Si DB with Si_2O backbonding near the interface of HfO2/SiO2/Si(001), 0.6 Å into the Si from interface 1, the upper (001) face of Si against SiO2, total charge 0, reaction: Si• + H2O → Si-OH + H | HSE06 + transition-state theory with a kT/h prefactor (remark: one path at one site in one model; the molecule starts bonded to another atom; the released atom ends up bonded, not free; an end point may not be fully relaxed; not checked against measurements) | base-10 logarithm of the zero-point-corrected forward rate in s⁻¹ at 125 °C: -10.9 | base-10 logarithm of the zero-point-corrected forward rate in s⁻¹ at 400 °C: -0.9